Calculations on Si_{Pt}× (site 4 of 4) in TiPt₄Pd₃Si₈ in Pm (32-atom supercell) with LAK yield a DOS within ~0.4 eV of EF of 0.350 states/eV per atom.
With DFT-PBEsol, we obtain for Zr₃Nb₃Au₂ in R32 a DOS within ~0.4 eV of EF of 0.780 states/eV per atom and a Nb₃Au–Zr₃Au mixing energy (Pm3̄n endmembers as reference) of -19.57 meV per atom.